Computed values

Crystal; Space group; Case; Functional; Result
MnTaO4; P-1; -; r2SCAN+U; "ρ 7.51 g/cm^3; energy above the convex hull of competing phases -4 meV per atom"
cubic Mg₆TiO₈; Fm3̄m, #225; temperature: 300; DFT-HSE06; "HSE06 BTE lattice thermal conductivity κL in the best-conducting direction at room temperature 11.57 W/m·K; Tr(κL)/3 of the isotope-pure crystal at room temperature from the phonon Boltzmann equation with HSE06 11.82 W/m·K; relative contribution of four-phonon processes to the scattering of heat-carrying modes at room temperature, from the Boltzmann transport equation with HSE06 4.4 %; phonon mean free path at 50% cumulative lattice thermal conductivity at room temperature (BTE, HSE06) 40.8 nm; 300 K lattice thermal conductivity (LTC) along a from the Peierls–Boltzmann equation using HSE06 11.57 W/m·K; lattice thermal conductivity along the b axis at room temperature from the Boltzmann transport equation with HSE06 11.57 W/m·K"
rhombohedral K₂Sn(BO₃)₂; R3̄m, #166; wavelength: 213, thickness: 1000, diameter: 30, bias: 2, gap: HSE06, bands: semilocal; HSE06, with r2SCAN's spin-orbit correction; theoretical absorber energy bandgap (Eg) in the photodiode 4.31 eV
rhombohedral Sc₂SiS; R3̄m, #166; temperature: 300; DFT-HSE06; "relative contribution of four-phonon processes to the scattering of heat-carrying modes at room temperature, from the Boltzmann transport equation with HSE06 9.0 %; phonon mean free path at 50% cumulative lattice thermal conductivity at room temperature (BTE, HSE06) 22.8 nm"